Calculated properties

According to revPBE, CdZnS2 (space group P3m1) (-1.2% biaxial strain in the (10-10) plane) has a m_e* of 0.15 m0.
At the PBE+D3(BJ) level, orthorhombic SiSe2 (space group Ibam) shows a m_e* of 0.59 m0.
At the DFT-PBEsol level, ordered Zr0.25Ti0.75O2 (space group P2/m) (ε_biax = +3% in the (100) plane) shows a m_e* of 0.95 m0.
According to mBJ, Sr2OCl2 (space group Cmmm) has a m_e* of 0.82 m0.
According to DFT-PBE, ordered Mo0.5W0.5O3 (space group P4mm) (-3.6% axial strain in the [110] direction) (remark: doubtful: the cells may differ in a second way, such as a distortion that only some of them made, so their differences needn't come from the stated change) has a m_e* of 0.38 m0.
According to WC, Cu2Cd3P10 (space group R3m) has a m_e* of 0.22 m0.
According to DFT (LDA), CdZrO2Br2 (space group P4mm) (P = 1 GPa) has a m_e* of 0.36 m0.
According to WC, CaMg2Bi2 (space group P-3m1) has a m_e* of 0.04 m0.